DFT results

amorphous ternary oxide containing indium and gallium in a mole ratio of 1 to 2, Ga atom (bonded to 4 O; 3.49 Å from the defect) at interstitial H (charge -1; as a hydroxyl; nearest metals Ga at 2.5 Å, Ga at 2.6 Å, In at 2.9 Å, In at 3.1 Å and Ga at 3.3 Å) by r2SCAN (remark: not checked against measurements; a learned potential made the glass; it may ionize in a larger cell; metals trap two of the electrons, and in HSE06 such forms are almost never as stable as charge +1; without the cell's charged background, about 0.2 eV higher per unit of positive charge; with the core hole its sign may differ) => Ga 1s XPS binding energy shift (initial-state approximation) referenced to the mean of all Ga sites in the defect-free film 0.03 eV, initial-state gallium 1s core-electron binding energy minus that of the same atom without the defect 0.04 eV
amorphous ternary oxide containing gallium and zinc in a mole ratio of 1 to 1, Ga atom (bonded to 4 O; 2.98 Å from the defect) at an O vacancy (charge 0; the missing O was bonded to 2 Ga and 1 Zn; nearest metals Zn at 1.4 Å, Ga at 1.7 Å, Ga at 3.0 Å, Ga at 3.1 Å and Ga at 3.4 Å) by r2SCAN (remark: not checked against measurements; a learned potential made the glass; with the core hole its sign may differ) => Ga 1s XPS binding energy shift (initial-state approximation) referenced to the mean of all Ga sites in the defect-free film 0.09 eV, initial-state gallium 1s core-electron binding energy minus that of the same atom without the defect 0.29 eV
amorphous ternary oxide containing indium and gallium in a mole ratio of 1 to 5, Ga atom (bonded to 5 O; to 4 O without the defect; 3.85 Å from the defect) at an O vacancy (charge 0; the missing O was bonded to 3 Ga; nearest metals Ga at 1.4 Å, Ga at 1.8 Å, Ga at 2.2 Å, Ga at 3.4 Å and Ga at 3.4 Å) by r2SCAN (remark: not checked against measurements; a learned potential made the glass; with the core hole its sign may differ) => Ga 1s XPS binding energy shift (initial-state approximation) referenced to the mean of all Ga sites in the defect-free film 0.05 eV, initial-state gallium 1s core-electron binding energy minus that of the same atom without the defect -0.15 eV
glassy Ga<sub>2</sub>O<sub>3</sub>, Ga atom (neighbours O at 1.95, 2.00, 2.09, 2.32 and 2.34 Å; H at 1.55 Å; nearest metal Ga at 3.07 Å; 1.55 Å from the defect) at interstitial H (charge -1; as H on metal; nearest metals Ga at 1.6 Å, Ga at 2.8 Å, Ga at 2.9 Å, Ga at 3.0 Å and Ga at 3.2 Å) by r2SCAN (remark: not checked against measurements; a learned potential made the glass; usually not the lowest form at this charge; without the cell's charged background, about 0.2 eV higher per unit of positive charge; with the core hole its sign may differ) => Ga 1s XPS binding energy shift (initial-state approximation) referenced to the mean of all Ga sites in the defect-free film 0.10 eV, initial-state gallium 1s core-electron binding energy minus that of the same atom without the defect -0.82 eV